According to HSE06 on r²SCAN+rVV10 geometries, a vacant O site at the 180° domain wall lying in the (100) plane of the polar o-phase (Pca2₁) of ZrO$_{2}$ (with the tetragonal pattern reversed and the polar layers in register, charge 0, defect at (0.25, 0.75, 0.25) of the non-polar parent's cell, 3-fold O site, one defect per 51 Å² of wall) (remark: not checked against measurements) has a magnitude of the energy change of the defect from one domain to the other of 0.000 eV. At the r2SCAN level, a peroxide defect (q = +2) formed by hole self-trapping in amorphous In-Zn oxide with In:Zn = 2:1 (on atoms up to a few Å from a valence-band-edge O atom initially bound to Zn at 1.88 and 1.90 Å and to In at 2.05 Å) (remark: a learned potential made the glass; not checked against measurements, and a related check on crystals missed; a single hole may be bound too weakly; one site in one model; includes a lasting rearrangement of the glass; a lower form of another sort isn't counted) shows a transition level ε(+/2+) measured down from the CBM of 0.58 eV and a transition level ε(+/2+) measured from the VBM of 0.24 eV. According to transition-state theory on r²SCAN+rVV10, the reaction MoCl5 → MoCl4* + Cl* at a full inhibitor layer of aniline (bound by aniline → C6H6N* + H*; 1.7 per nm²), less one molecule per cell, on bare amorphous HfO2 (1.19 nm² cell, gas at 10 Pa) (remark: not checked against measurements; one patch of a glass that a learned potential made; the product can fall back, so it assumes a further step that takes 1 s; the reference layer relaxed to a lower form; with estimated vibrations) has a log10(net TOF / s⁻¹) at 250 °C, without competing reactions of -1.3, a log10(net TOF / s⁻¹) at 400 °C, without competing reactions of -1.0 and a log10(net TOF / s⁻¹) at 550 °C, without competing reactions of -0.8. At the r²SCAN on HSE06 geometries level, C on Si's site next to Zn on Si's site in diamond cubic Si (Fd-3m) (charge -1, spin 1/2, about Cs symmetry, nucleus: C with 3 Si at 1.93 to 1.94 Å and 1 Zn at 2.12 Å, part of the defect, 3.99 Å from the atom with the most spin) shows a N↑ − N↓ in the atom's Voronoi cell of 0.008 electrons.